DFT (PBEsol) predicts that the (11-20) surface of InGa2Sb2Bi (P3m1) (6.7 Å film) (remark: doubtful) has a density of states within about 0.2 eV of the Fermi level of 0.091 states/eV per atom. DFT-LDA predicts that the point defect Va_Sb^{0} in AsIn3Sb2 (Cm) (biaxially strained by +2.25% in the (001) plane, supercell of 30 atoms, pure-element chemical potentials) (remark: doubtful: it includes the strain energy of another functional's geometry) has a formation energy of 2.62 eV. DFT (PBE) predicts that Pd3PtSi4Zr4 (Pm) has a formation energy of -1.06 eV/atom. rSCAN predicts that an AuPd(11-20) slab (R-3m) (film 8.4 angstroms in thickness) has a work function of 5.12 eV.